| crystal | symmetry | system | functional | remark | highest zone-center phonon frequency [cm⁻¹] |
|---|---|---|---|---|---|
| Cd2ZnTe3 | P3m1 | -0.5% biaxial strain in the (0001) plane | Stillinger-Weber (force field) | without LO-TO splitting | 264 |